DFT results

## K3H2GeNO3 (space group P-1)
HSE06 results
computed width of the largest electronic gap close to E_F: 4.891 eV
computed occupied-unoccupied gap: 4.891 eV

## IrCo (space group P-3m1), (10-10) face, film 9.2 angstroms in thickness
HSE06 results
remark: doubtful: it includes the strain energy of another functional's geometry
surface formation energy: 2.31 J/m²